Computed values

SCAN gives Ag (R-3m) an average DOS within approximately ±0.2 eV of the Fermi level of 0.268 states/eV per atom and a ΔE relative to P63/mmc of 0.51 meV/atom.